Simulation summary

alpha-quartz SiO2 (space group P3221), Sn on Si's site next to interstitial O, charge +2, spin 1, about C1 symmetry, nucleus: O with 1 O at 1.22 Å and 1 Si at 1.92 Å, 1.22 Å from the atom with the most spin / HSE06 / atomic p spin population ρp (PAW sphere): 0.573 electrons
clean (111) surface of copper, reaction [CH3S]* + HfCl4 → Cl* + [CH3S]HfCl3 at a full inhibitor layer of methanethiol (bound by MeSH → CH3S* + ½ H2; 6.1 per nm²), 1.48 nm² cell / rev-vdW-DF2//r2SCAN+rVV10 (remark: not checked against measurements; from a constrained structure, not a true saddle) / ETS relative to the separated reactants: -0.17 eV / ΔE‡ (from the adsorbed state): 0.55 eV
the gas-phase reaction CdF → Cd + F / ωB97M-V//PBE0-D3(BJ) / bond dissociation enthalpy at 298 K: 256.0 kJ/mol / ΔrG (298 K, 1 bar): 231 kJ/mol / ΔrG (500 K, 1 bar): 213 kJ/mol / ΔrG (700 K, 1 bar): 195 kJ/mol
(0001) face of beta-Si₃N₄ carrying 6.0 NH₂ sites and 6.0 NH sites per nm², band of the symmetric N-H stretch of weakly hydrogen-bonded NH2 bonded to Hf and Si (one mode per cell) at the reacting site before the step N-HfCl3* + NH3 → N-HfCl2(NH2)* + HCl (earlier: HfCl4 binds at N-H and loses Cl as HCl), 1.5 nm² cell / r2SCAN+rVV10 / bond length averaged over the stretching bonds: 1.014 angstrom / Cartesian interatomic force constant along the bond: 40.5 eV/Å² / H···N hydrogen bond distance: 2.26 angstrom
a single Mo adatom on Rh(111) under 3% of biaxial compression / transition-state theory on PBEsol (remark: not checked against measurements) / site-to-site jump frequency per path along the easiest direction at 25 °C: 3.1e+06 s⁻¹ / site-to-site jump frequency per path along the easiest direction at 100 °C: 5.1e+07 s⁻¹ / site-to-site jump frequency per path along the easiest direction at 250 °C: 1.2e+09 s⁻¹ / site-to-site jump frequency per path along the easiest direction at 400 °C: 7.3e+09 s⁻¹
single gas-phase pair of neutral Re and Au atoms, lowest electronic state found, classical scattering by the repulsive part of the potential, by centre-of-mass energy / scalar-relativistic CCSD(T) (remark: not checked against measurements; less sure, as one determinant describes the pair poorly) / MTCS at 100 eV: 5.57 Å² / MTCS at 300 eV: 3.72 Å²
(0001) surface of LaF₃, reaction La* + 3 F* + CH3CN(g) → La vacancy + LaF3(CH3CN)(g) at a top La atom (originally bonded to 9 F), 1.33 nm² cell / HSE06-D3(BJ)//r2SCAN+rVV10 (remark: not checked against measurements) / total reaction energy per atom removed: 4.96 eV
amorphous SiOC (9 at.% C, no H, modeled as Si₄₂C₁₀O₆₄), reaction Si-C + NH3 → Si-NH2 + H-C of one molecule with one Si-C bond, at one 1.89 Å bond picked as typical, with the attacked Si bonded to 3 O and 1 C, and the leaving C to 4 Si at angles of 107°, 114° and 117° to the bond / r2SCAN+rVV10 (remark: not checked against measurements; the glass is a bond-switching model; other bonds change too) / reactant complex energy with respect to the isolated molecule and the empty glass: -0.02 eV